DFT results

Formula	Symmetry	Case	Method	Remark	Result	observed
W2NbTa	Fm-3m	-	HSEsol	-	density of states within about 0.2 eV of the Fermi level 0.625 states/eV per atom; mean Fermi velocity 7.895 10⁵ m/s	-
Nb2PdS6	C2/m	at 0.5 GPa	r2SCAN+rVV10	-	density of states within about 0.2 eV of the Fermi level 0.142 states/eV per atom	-
Ti3VMoN5	R3m	-	HSEsol	-	density of states within about 0.2 eV of the Fermi level 0.366 states/eV per atom	-
GaIn2SbAs4	I-42m	in the In2GaAlAs4 lattice	r²SCAN	-	density of states within about 0.2 eV of the Fermi level 0.234 states/eV per atom	-
CaNi2Al	P4/mmm	-	TM	-	density of states within about 0.2 eV of the Fermi level 0.568 states/eV per atom	-
AuMgAs	P6_3/mmc	-	GGA-PBEsol	doubtful	density of states within about 0.2 eV of the Fermi level 0.237 states/eV per atom	-
Cu3Ni4Co	Cmmm	-	HSE	doubtful: it relaxed to a cell whose proportions differ from the given one's by over 8%	density of states within about 0.2 eV of the Fermi level 0.279 states/eV per atom; spin polarisation near the Fermi level -6.29 %; largest spin moment on one atom 2.045 μB	-
GaAlNb6	Pm-3	-	r²SCAN	-	density of states within about 0.2 eV of the Fermi level 1.360 states/eV per atom	-
Ni2Ce3B2N3	I4/mmm	-	r2SCAN+SOC	-	density of states within about 0.2 eV of the Fermi level 0.997 states/eV per atom	-
TiCuNS	R-3m	-	LDA	-	density of states within about 0.2 eV of the Fermi level 0.168 states/eV per atom	-
MoRe2Te6	C2/m	-	LDA	-	density of states within about 0.2 eV of the Fermi level 0.622 states/eV per atom	-
CrTe3	P21/m	-	MS1	-	density of states within about 0.2 eV of the Fermi level 0.406 states/eV per atom; spin polarisation near the Fermi level 8.75 %; largest spin moment on one atom 2.548 μB	-
Co5USi3	P4/mmm	under biaxial strain of +2.25% in the (001) plane	r2SCAN-L	-	density of states within about 0.2 eV of the Fermi level 0.554 states/eV per atom; spin polarisation near the Fermi level 40.93 %; largest spin moment on one atom 1.958 μB	-
PtCo	P4/nmm	-	LDA	-	density of states within about 0.2 eV of the Fermi level 1.071 states/eV per atom; mean Fermi velocity 3.615 10⁵ m/s; spin polarisation near the Fermi level -35.09 %; shear modulus (Hill average) 119.5 GPa; Young's modulus (Hill average) 313.3 GPa; elastic constant C11 499.4 GPa	PtCo (phase not stated): Young's modulus 196.13 GPa (tempered after quenching, partly ordered)
Ru2BaGe2	Fddd	under biaxial strain of +3% in the (010) plane	vdW-DF-cx	-	density of states within about 0.2 eV of the Fermi level 0.298 states/eV per atom	-
AlZnTi	P6_3/mmc	-	GGA-PBEsol	-	density of states within about 0.2 eV of the Fermi level 0.394 states/eV per atom; shear modulus (Hill average) 88.58 GPa; Young's modulus (Hill average) 212.9 GPa; elastic constant C11 239.0 GPa; elastic constant C12 75.54 GPa; elastic constant C13 58.18 GPa	-
IrFeYSi2	I-4m2	under biaxial strain of -1% in the (001) plane	GGA-PBEsol	-	density of states within about 0.2 eV of the Fermi level 0.503 states/eV per atom; energy relative to the unstrained cell 3.331 meV/atom; mean in-plane stress, positive in tension -3.295 GPa	-
NiIr2	P-3m1	under biaxial strain of +0.75% in the (11-20) plane	vdW-DF2	-	density of states within about 0.2 eV of the Fermi level 1.318 states/eV per atom; mean Fermi velocity 3.925 10⁵ m/s	-
CoTlF6	R-3	-	r²SCAN	doubtful: the average over energy may be far from the value at the Fermi level itself, and can even change the other way	density of states within about 0.2 eV of the Fermi level 0.586 states/eV per atom	-
ScTi2Cr3	P4/mmm	-	PBEsol+SOC	not the ground state	density of states within about 0.2 eV of the Fermi level 1.442 states/eV per atom; largest spin moment on one atom 1.909 μB; largest orbital moment on one atom, in size 0.017 μB	-
CuNa2SbS4	Amm2	under biaxial strain of +3% in the (001) plane	LDA	doubtful	density of states within about 0.2 eV of the Fermi level 0.747 states/eV per atom	-
CuPdPtRu	F-43m	in the FePtPdCu lattice	GGA-PBEsol	-	density of states within about 0.2 eV of the Fermi level 1.252 states/eV per atom; mean Fermi velocity 2.400 10⁵ m/s; spin polarisation near the Fermi level -18.49 %; largest spin moment on one atom 1.107 μB	-
Ti4SnC2Se	P-6m2	at 10 GPa	GGA-PBEsol	-	density of states within about 0.2 eV of the Fermi level 0.398 states/eV per atom	-
CdAl2Co4Mn	Pmmm	in the MnCo4Al2In lattice	r²SCAN	-	density of states within about 0.2 eV of the Fermi level 0.541 states/eV per atom; spin polarisation near the Fermi level 3.52 %; largest spin moment on one atom 3.142 μB	-
Cu4Pt5Mo	P4/mmm	under biaxial strain of +2% in the (001) plane	GGA-PBEsol	-	density of states within about 0.2 eV of the Fermi level 0.785 states/eV per atom; energy relative to the unstrained cell 6.509 meV/atom; mean in-plane stress, positive in tension 3.291 GPa	-
Sr2CuPd3P4	P-4m2	-	revTPSS	-	density of states within about 0.2 eV of the Fermi level 0.355 states/eV per atom	-
In2PdAu3	P3m1	-	LDA	-	density of states within about 0.2 eV of the Fermi level 0.317 states/eV per atom	-
Co2Cu5Al	R-3m	+1.5% uniaxial strain along [0001], other dimensions held	r²SCAN	-	density of states within about 0.2 eV of the Fermi level 0.454 states/eV per atom; spin polarisation near the Fermi level -36.75 %; largest spin moment on one atom 1.947 μB	-
NiBaS3	P6_3/mmc	-	r²SCAN	-	density of states within about 0.2 eV of the Fermi level 0.136 states/eV per atom	-
Zn2CoY3	P4/mmm	-	WC	doubtful: the average over energy may be far from the value at the Fermi level itself, and can even change the other way	density of states within about 0.2 eV of the Fermi level 0.762 states/eV per atom	-
OsO3	P6/mmm	-	r2SCAN+SOC	-	density of states within about 0.2 eV of the Fermi level 0.465 states/eV per atom; mean Fermi velocity 5.734 10⁵ m/s	-
Rh3Ta	P6_3/mmc	in the TaCo3 lattice	HSE	-	density of states within about 0.2 eV of the Fermi level 0.366 states/eV per atom	-